- FeIn2SbO7 (space group No. 74): HSE calculated band gap 2.0 eV
- ZnSc3N2 (space group No. 194): HSE calculated band gap 0.0 eV